Relaxed structures from a DFT study of a free-standing (10-10) film of 6 cation layers cut from wurtzite (P63mc) GaN; 2×1 cell, bare, doped with 1 Sc for Ga per 33 Å² cell

They can include metastable forms, forms that only their symmetry keeps from distorting, and reference structures, such as a clean host or a free molecule. Many lattices were held, and may come from another functional. Learned potentials proposed many of the starting structures, and made any amorphous part.

A film (23 Ga, 24 N and 1 Sc atoms), relaxed in r2SCAN+rVV10:
48
Lattice="6.3693 0 0 0 5.1883 0 0 0 28.9" pbc="T T F"
N 0.009 1.945 7.007
N 3.193 1.945 7.006
Ga 0.009 0.148 7.259
Ga 3.194 0.148 7.258
Ga 1.601 2.562 7.812
Ga 4.786 2.562 7.812
N 1.602 4.513 7.895
N 4.786 4.513 7.895
N 1.601 1.952 9.743
N 4.785 1.952 9.743
Ga 1.601 0.01 9.791
Ga 4.785 0.01 9.791
Ga 0.008 2.574 10.647
Ga 3.193 2.574 10.648
N 0.008 4.535 10.666
N 3.193 4.535 10.667
N 0.006 1.949 12.502
N 3.191 1.95 12.503
Ga 0.006 5.187 12.511
Ga 3.191 5.187 12.512
Ga 1.598 2.588 13.416
Ga 4.784 2.588 13.416
N 1.598 4.543 13.421
N 4.784 4.543 13.421
N 1.595 1.95 15.257
N 4.783 1.95 15.257
Ga 1.595 5.185 15.262
Ga 4.783 5.185 15.262
Ga 0.004 2.594 16.174
Ga 3.189 2.592 16.163
N 0.004 4.547 16.181
N 3.189 4.543 16.174
N 3.188 1.939 18.003
N 0.003 1.951 18.016
Ga 0.003 5.18 18.033
Ga 3.187 5.171 18.023
Ga 1.612 2.599 18.902
Ga 4.763 2.6 18.901
N 1.599 4.545 18.937
N 4.776 4.545 18.936
N 1.598 1.925 20.769
N 4.775 1.926 20.769
Ga 1.603 5.146 20.841
Ga 4.769 5.146 20.84
Ga 0.002 2.74 21.337
N 0.001 4.533 21.681
N 3.186 4.536 21.719
Sc 3.187 2.578 21.894

A film (23 Ga, 24 N and 1 Sc atoms), relaxed in r2SCAN+rVV10:
48
Lattice="6.3693 0 0 0 5.1883 0 0 0 28.7" pbc="T T F"
N 3.183 1.944 6.983
N 6.367 1.944 6.983
Ga 3.183 0.147 7.237
Ga 6.367 0.147 7.237
Ga 1.59 2.561 7.786
Ga 4.775 2.561 7.789
N 1.59 4.511 7.872
N 4.775 4.512 7.874
N 1.59 1.949 9.716
N 4.775 1.949 9.72
Ga 1.591 0.008 9.768
Ga 4.775 0.008 9.77
Ga 0 2.571 10.621
Ga 3.181 2.571 10.621
N 3.182 4.532 10.644
N 6.368 4.532 10.644
N 0.001 1.945 12.474
N 3.178 1.945 12.474
Ga 3.181 5.182 12.49
Ga 6.368 5.182 12.49
Ga 1.59 2.582 13.394
Ga 4.775 2.584 13.376
N 1.59 4.538 13.404
N 4.775 4.538 13.398
N 1.589 1.946 15.24
N 4.774 1.945 15.206
Ga 1.59 5.178 15.248
Ga 4.774 5.181 15.241
Ga 3.197 2.588 16.133
Ga 6.352 2.588 16.133
N 3.184 4.54 16.164
N 6.365 4.54 16.164
N 3.241 1.937 17.961
N 6.306 1.937 17.961
Ga 3.196 5.174 18.019
Ga 6.351 5.174 18.019
Ga 4.773 2.605 18.898
Sc 1.589 2.552 18.984
N 4.774 4.543 18.952
N 1.589 4.655 18.976
N 4.773 1.9 20.814
Ga 4.773 5.135 20.877
N 1.588 1.881 21.039
Ga 1.588 5.134 20.97
Ga 3.204 2.705 21.548
Ga 6.341 2.705 21.548
N 3.202 4.508 21.717
N 6.343 4.509 21.717

A film (23 Ga, 24 N and 1 Sc atoms), relaxed in r2SCAN+rVV10:
48
Lattice="6.3693 0 0 0 5.1883 0 0 0 28.9" pbc="T T F"
N 3.178 1.947 7.027
N 6.363 1.948 7.023
Ga 3.178 0.15 7.276
Ga 6.363 0.151 7.271
Ga 1.585 2.564 7.83
Ga 4.771 2.564 7.83
N 1.584 4.515 7.909
N 4.772 4.515 7.909
Ga 1.583 0.013 9.804
Ga 4.772 0.013 9.804
N 1.583 1.955 9.763
N 4.771 1.955 9.763
Ga 3.177 2.578 10.663
Ga 6.362 2.577 10.671
N 3.177 4.538 10.671
N 6.362 4.539 10.686
Ga 3.176 0.004 12.511
Ga 6.361 0.001 12.532
N 3.176 1.953 12.519
N 6.36 1.954 12.53
Ga 1.587 2.593 13.439
Ga 4.764 2.592 13.439
N 1.595 4.546 13.425
N 4.757 4.546 13.425
N 1.591 1.95 15.286
N 4.758 1.95 15.286
Ga 1.596 5.184 15.264
Ga 4.752 5.184 15.264
N 6.359 4.538 16.109
Ga 3.174 2.593 16.214
Ga 6.359 2.603 16.177
N 3.174 4.549 16.23
N 3.172 1.941 18.063
N 6.357 2.071 18.072
Ga 3.173 5.17 18.106
Sc 6.357 5.151 18.095
Ga 1.608 2.615 18.985
Ga 4.736 2.615 18.986
N 1.657 4.539 19.092
N 4.688 4.539 19.093
N 1.59 1.925 20.883
N 4.754 1.925 20.883
Ga 1.605 5.163 21.009
Ga 4.738 5.162 21.009
Ga 6.357 2.749 21.504
Ga 3.172 2.764 21.543
N 6.356 4.544 21.762
N 3.171 4.552 21.877

A film (23 Ga, 24 N and 1 Sc atoms), relaxed in r2SCAN+rVV10:
48
Lattice="6.3693 0 0 0 5.1883 0 0 0 28.8" pbc="T T F"
N 3.181 1.943 7.016
N 6.366 1.944 7.004
Ga 3.181 0.146 7.273
Ga 6.366 0.148 7.267
Ga 1.586 2.559 7.816
Ga 4.776 2.559 7.816
N 1.587 4.51 7.905
N 4.775 4.51 7.905
N 1.583 1.943 9.746
N 4.779 1.943 9.746
Ga 1.587 0.002 9.803
Ga 4.776 0.002 9.803
Ga 3.181 2.565 10.636
Ga 6.366 2.563 10.661
N 3.181 4.525 10.674
N 6.366 4.525 10.685
N 3.181 1.931 12.478
N 6.366 1.933 12.52
Ga 3.181 5.171 12.522
Ga 6.366 5.168 12.535
Ga 1.607 2.567 13.413
Ga 4.755 2.567 13.413
N 1.592 4.523 13.445
N 4.77 4.523 13.445
N 1.658 1.922 15.237
N 4.704 1.922 15.237
Ga 1.611 5.17 15.289
Ga 4.751 5.17 15.289
Ga 3.181 2.573 16.217
N 3.181 4.524 16.244
Sc 6.366 2.542 16.256
N 6.366 4.645 16.25
N 3.181 1.929 18.086
Ga 3.182 5.152 18.105
N 6.366 1.914 18.238
Ga 6.367 5.157 18.158
Ga 1.61 2.587 19.027
Ga 4.753 2.587 19.027
N 1.604 4.529 19.037
N 4.76 4.529 19.037
N 1.605 1.909 20.922
N 4.759 1.909 20.922
Ga 1.596 5.147 20.974
Ga 4.768 5.147 20.974
Ga 6.366 2.727 21.522
Ga 3.182 2.737 21.574
N 3.182 4.537 21.796
N 6.367 4.526 21.76
